Calculated properties

At the r²SCAN+U level, KCr(SO4)2 (space group P-3) shows a mean combined spin moment of each Cr atom and the polarization it induces of 3 μ_B. At the r²SCAN+U level, Li2NiO7P2 (space group #4) shows a mean combined spin moment of each Ni atom and the polarization it induces of 2 μ_B. According to r²SCAN+U, MnO4SnZn (space group #74) has a mean combined spin moment of each Mn atom and the polarization it induces of 5 μ_B. According to r²SCAN+U, K2MnO4 (space group Pnma) has a mean combined spin moment of each Mn atom and the polarization it induces of 1 μ_B.